Computed values

Task: estimate the PBEsol on r2SCAN geometries result for a knocked-on nitrogen atom in AlN in P63mc (B4 (wurtzite) structure, knock-on atom with 4 bonds to Al, 192-atom box at 0 K, impulse about 3° from directly away from one first neighbour and 68° from directly towards a first neighbour, at 106° to the c axis, N atom at forward distance 4.1 Å and lateral offset 1.4 Å, one simulation with 22.6 eV initial kinetic energy) (remark: not checked against measurements).
Answer: trajectory maximum of E_pot − E_pot(perfect crystal) 16.35 eV

Task: estimate the r2SCAN molecular dynamics result for a knocked-on oxygen atom in HfO2 (monoclinic baddeleyite structure, axes a < b < c, β = 99°, bonded to 4 Hf, 192-atom cell at 0 K, kicked about 3° off the line of one of its bonds, towards that neighbour, 3° from pointing at a bonded neighbour, 53° from the c axis, on a line that passes 0.1 Å from the Hf atom 2.1 Å ahead, one trajectory after a recoil of 35.7 eV) (remark: the pseudopotentials are a few % off in the closest collision).
Answer: PE at 2.71 fs, referenced to the perfect lattice 4.89 eV, PE at 3.81 fs, referenced to the perfect lattice 12.98 eV, PE at 5.58 fs, referenced to the perfect lattice 31.67 eV, PE at 8.49 fs, referenced to the perfect lattice 10.94 eV, PE at 12.57 fs, referenced to the perfect lattice 0.93 eV and PE at 18.44 fs, referenced to the perfect lattice 7.60 eV

Q: What does r2SCAN molecular dynamics give for a knocked-on aluminum atom in Al2O3 (corundum structure, PKA coordinated by 6 O, 190-atom supercell at 0 K, recoil direction [1 -0.81 -0.19 -0.49], 39° from the direction to a bonded neighbor, impact parameter 0.7 Å with the Al atom 3.1 Å ahead, single trajectory, PKA energy 56.3 eV)?
A: The PE at 3.37 fs, referenced to the perfect lattice is 5.20 eV, the PE at 5.09 fs, referenced to the perfect lattice is 9.91 eV, the PE at 7.52 fs, referenced to the perfect lattice is 11.70 eV, the PE at 10.82 fs, referenced to the perfect lattice is 17.69 eV, the PE at 16.24 fs, referenced to the perfect lattice is 29.54 eV and the PE at 24.61 fs, referenced to the perfect lattice is 25.26 eV.

Task: estimate the r2SCAN molecular dynamics result for a knocked-on nitrogen atom in Si3N4 (β-Si3N4 structure type, one 17.2 eV recoil event along [-0.01 0.26 -0.26 -1] from a site on a threefold rotation axis with 3-fold silicon coordination, directed 64° away from a bonded neighbour, nitrogen atom 2.4 Å ahead lying 1.5 Å off the initial line of flight, 182-atom supercell at 0 K).
Answer: PE at 27.96 fs, referenced to the perfect lattice 12.48 eV, PE at 40.49 fs, referenced to the perfect lattice 13.97 eV, PE at 60.24 fs, referenced to the perfect lattice 12.62 eV, PE at 86.89 fs, referenced to the perfect lattice 11.53 eV, PE at 132.51 fs, referenced to the perfect lattice 12.58 eV and PE at 195.66 fs, referenced to the perfect lattice 11.71 eV

Task: estimate the HSE06 on r2SCAN geometries result for a knocked-on carbon atom in C in Fd-3m (PKA coordinated by 4 C, 184-atom supercell, 0 K, recoil direction [-1 -0.48 0.9], 16° from the direction to a bonded neighbor, impact parameter 0.4 Å with the C atom 1.5 Å ahead, single trajectory, PKA energy 56.3 eV) (remark: not checked against measurements).
Answer: trajectory maximum of E_pot − E_pot(perfect crystal) 46.39 eV

Q: What does HSE06 on r2SCAN geometries give for a knocked-on silicon atom in SiC in P63mc (polytype 4H, site: one of the inequivalent positions, coordination: 4 C, cell: 192 atoms at 0 K, recoil direction: [1 -0.01 -0.99 -0.23], angle to bonded-neighbor direction: 4°, impact parameter: 0.1 Å to C lying 1.9 Å ahead, recoil energy: 20.6 eV, one run) (remark: not checked against measurements)?
A: The trajectory maximum of E_pot − E_pot(perfect crystal) is 17.84 eV.

Task: estimate the r2SCAN molecular dynamics result for a knocked-on magnesium atom in MgO in Fm-3m (single 117 eV recoil event, 6 O nearest neighbours, 184-atom supercell at 0 K, initial velocity ~3° from [100] and 3° from the vector to one of those neighbours, aimed to miss the O atom 2.1 Å ahead by 0.1 Å).
Answer: PE at 3.33 fs, referenced to the perfect lattice 21.89 eV, PE at 4.49 fs, referenced to the perfect lattice 47.13 eV, PE at 6.68 fs, referenced to the perfect lattice 31.05 eV, PE at 10.02 fs, referenced to the perfect lattice 67.95 eV, PE at 15.38 fs, referenced to the perfect lattice 50.69 eV and PE at 22.8 fs, referenced to the perfect lattice 48.28 eV

Q: What does HSE06 on r2SCAN geometries give for a knocked-on silicon atom in Si in Fd-3m (single 14.3 eV recoil event, 4 Si nearest neighbours, 144-atom supercell at 0 K, initial velocity ~3° from [110] and 37° from the vector to one of those neighbours, aimed to miss the Si atom 3.8 Å ahead by 0.2 Å) (remark: not checked against measurements)?
A: The trajectory maximum of E_pot − E_pot(perfect crystal) is 12.99 eV.

Task: estimate the r2SCAN molecular dynamics result for a recoiling O atom in SiO2 (α-quartz structure, bonded to 2 Si, 180-atom cell at 0 K, kicked about 3° off the line of one of its bonds, away from that neighbour, 43° from pointing at a bonded neighbour, 109° from the c axis, on a line that passes 1.1 Å from the Si atom 1.2 Å ahead, one trajectory after a recoil of 18.8 eV).
Answer: PE at 2.99 fs, referenced to the perfect lattice 4.08 eV, PE at 3.74 fs, referenced to the perfect lattice 5.63 eV, PE at 6.16 fs, referenced to the perfect lattice 7.26 eV, PE at 9.03 fs, referenced to the perfect lattice 6.93 eV, PE at 12.18 fs, referenced to the perfect lattice 8.76 eV and PE at 19.38 fs, referenced to the perfect lattice 11.20 eV

Q: What does RPBE on r2SCAN geometries give for a knocked-on germanium atom in Ge in Fd-3m (single 17.2 eV recoil event, 4 Ge nearest neighbours, 144-atom supercell at 0 K, initial velocity ~3° from [100] and 52° from the vector to one of those neighbours, aimed to miss the Ge atom 1.5 Å ahead by 1.9 Å) (remark: not checked against measurements)?
A: The trajectory maximum of E_pot − E_pot(perfect crystal) is 12.84 eV.

Task: estimate the r2SCAN molecular dynamics result for a knocked-on arsenic atom in GaAs in F-43m (PKA coordinated by 4 Ga, 144-atom supercell, 0 K, recoil direction [1 0.08 0.09], 55° from the direction to a bonded neighbor, impact parameter 1.5 Å with the Ga atom 4.5 Å ahead, single trajectory, PKA energy 14.3 eV).
Answer: PE at 60.51 fs, referenced to the perfect lattice 9.30 eV, PE at 91.61 fs, referenced to the perfect lattice 10.63 eV, PE at 136.28 fs, referenced to the perfect lattice 11.62 eV, PE at 203.78 fs, referenced to the perfect lattice 11.81 eV, PE at 301.28 fs, referenced to the perfect lattice 10.08 eV and PE at 451.28 fs, referenced to the perfect lattice 10.14 eV

Q: What does r2SCAN molecular dynamics give for a recoiling Mo atom in MoS2 (2H polytype, bonded to 6 S, 150-atom cell at 0 K, at r2SCAN+rVV10's lattice, kicked about 3° off the line of one of its bonds, towards that neighbour, 3° from pointing at a bonded neighbour, 130° from the c axis, on a line that passes 0.1 Å from the S atom 2.4 Å ahead, one trajectory after a recoil of 17.2 eV)?
A: The PE at 6.91 fs, referenced to the perfect lattice is 2.23 eV, the PE at 8.96 fs, referenced to the perfect lattice is 3.67 eV, the PE at 13.52 fs, referenced to the perfect lattice is 6.71 eV, the PE at 20.47 fs, referenced to the perfect lattice is 6.66 eV, the PE at 30.4 fs, referenced to the perfect lattice is 8.01 eV and the PE at 46.26 fs, referenced to the perfect lattice is 11.59 eV.

Task: estimate the PBEsol on r2SCAN geometries result for a recoiling Si atom in SiGe in F-43m (bonded to 4 Ge, 144-atom cell at 0 K, kicked about 3° off [100], 53° from pointing at a bonded neighbour, on a line that passes 1.8 Å from the Ge atom 4.2 Å ahead, one trajectory after a recoil of 18.8 eV) (remark: not checked against measurements).
Answer: trajectory maximum of E_pot − E_pot(perfect crystal) 13.32 eV